Simulation summary

PET-OMat-S (machine-learned potential) gives PdHgF6 in R-3 a compression modulus of 23 GPa. DFT-HSE06 gives TiRu4Pt in F-43m a calculated electronic band gap of 0.0 eV. OFR2 predicts that ZrIrCu in Cmcm has an E_f of -0.6 eV per atom. DFT-HSE06 predicts that RbCa2BO3Br2 in R32 has a calculated minimum direct band gap of 5.414 eV. HISS gives In3Al3P2Sb4 in P3m1 (at p = 1.5 GPa) an average volume per atom of 28 Å³ per atom. DFT-r2SCAN predicts that ordered Sr0.5Ca0.5AlSiO4F in C2 (-2.25% biaxial strain parallel to (010), zero out-of-plane strain) has a strain energy of 11.72 meV per atom and an average in-plane stress (σxx + σyy)/2 (tensile > 0) of -7.925 GPa. DFT-PBEsol predicts that In4NPAs2 in R3m (-1% [1-100] uniaxial strain) has a minimum optical phonon frequency ω_min at the Γ point (imaginary modes negative) of 32.48 cm-1. DFT-HSE06 predicts that KGdTe2 in R-3m (+1.6% [0001] uniaxial strain) has a calculated electronic band gap of 1.7 eV. DFT-r2SCAN predicts that In2Al2PSb3 in Pmm2 has a theoretical density of 4.763 g cm⁻³, a ⟨dNN⟩ of 2.628 Å, a unit-cell parameter a of 4.356 Å, a b-axis lattice constant of 4.392 Å, a lattice parameter c of 12.39 Å and an average P-site bond length (4 nearest neighbors) of 2.550 Å. r²SCAN+D3(BJ) predicts that ZnSiSe3 in R-3 has an average volume per atom of 21 Å³ per atom. SCAN predicts that TiMnRhSi in F-43m has an electron effective mass of 0.55 mₑ. DFT-PBEsol gives Nb3Zn2 in I4/mmm an average volume per atom of 16 Å³ per atom.